DFT results

Task: estimate the r2SCAN+SOC result for Nb3Si2 [P4/mbm, No. 127].
Answer: density of states within about 0.4 eV of the Fermi level 0.542 states/eV per atom

Task: estimate the optB88-vdW result for Zr6CO [R32, No. 155].
Answer: density of states within about 0.4 eV of the Fermi level 0.816 states/eV per atom

Task: estimate the DFT (PBEsol) result for substitutional C on the N site (C_N) in Ba2PdCuN [P4/mmm, No. 123] (on 1 of 6 sublattice sites).
Answer: density of states within about 0.4 eV of the Fermi level 0.320 states/eV per atom

Task: estimate the DFT (PBEsol) result for a neutral Co-on-Pd antisite in Zr4CoPd [P4/mcc] (24-atom cell).
Answer: density of states within about 0.4 eV of the Fermi level 1.203 states/eV per atom

Q: What does HSE06 hybrid DFT give for Sr6N2OF3 [C2/m]?
A: The density of states within about 0.4 eV of the Fermi level is 0.224 states/eV per atom.

Q: What does r2SCAN meta-GGA give for Hf substituting for Zr in Sc3Zr [P-6m2] (1 in 9)?
A: The density of states within about 0.4 eV of the Fermi level is 1.514 states/eV per atom.

Q: What does r2SCAN meta-GGA give for a neutral Bi interstitial in NiIn6Bi2 [P31m] (27-atom cell) (remark: doubtful: the cell, or its vacuum, may be too small for this result)?
A: The density of states within about 0.4 eV of the Fermi level is 0.417 states/eV per atom.

Task: estimate the HSE06 hybrid DFT result for substitutional Y on the Ta site (Y_Ta) (site 2 of 2) in 4Hb-tantalum(IV) selenide (on 1 of 12 sublattice sites).
Answer: density of states within about 0.4 eV of the Fermi level 0.437 states/eV per atom